DFT results

orthorhombic ZnPt3La4 (Pmm2, #25)
functional: vdW-DF3-opt1
electronic DOS in a window of about ±0.4 eV centered on the Fermi energy: 0.810 states/eV per atom

tetragonal Be4B (tetraberyllium boride) (P4/nmm, #129), Zn substituting for Be (11-fold site), 2.5% Zn substitution
functional: HSEsol
electronic DOS in a window of about ±0.4 eV centered on the Fermi energy: 0.074 states/eV per atom

Ca3IrIn3Ge2 (P31m)
functional: GGA-PBEsol
electronic DOS in a window of about ±0.4 eV centered on the Fermi energy: 0.514 states/eV per atom

CrIr (P-6m2), Pd substituting for Ir, 1 in 18
functional: MVS
electronic DOS in a window of about ±0.4 eV centered on the Fermi energy: 0.958 states/eV per atom

hexagonal CuLaMg4 (P-62m, #189)
functional: LDA
electronic DOS in a window of about ±0.4 eV centered on the Fermi energy: 0.678 states/eV per atom

Cu3Au-type Cu3Pt, Zr substituting for Cu, 1 out of 24
functional: r²SCAN
electronic DOS in a window of about ±0.4 eV centered on the Fermi energy: 0.310 states/eV per atom

1T-palladium ditelluride, Ag substituting for Pd, 1 out of 9
functional: HSE06
electronic DOS in a window of about ±0.4 eV centered on the Fermi energy: 0.390 states/eV per atom

tetragonal Al3Zn4CuLa2 (P-4m2, #115), Cd substituting for Al (4-fold site), 6.67% Cd substitution
functional: optB88-vdW
electronic DOS in a window of about ±0.4 eV centered on the Fermi energy: 0.463 states/eV per atom